Calculations on a (110) slab of ZnAgAu2 (space group P4/mmm) (6.3 Å thick) with r2SCAN+SOC yield a theoretical E_gap of 0.0 eV. Calculations on a substitutional Nb impurity at the Ge site (Nb_Ge) in Ga2GeO5 (space group Pnnm) (1/4 substitution) with r2SCAN+rVV10 (remark: doubtful: differences from other cells or methods may come from unequal k-meshes, smearings or other settings) yield a largest local magnetic moment (spin contribution) of 0.460 Bohr magnetons.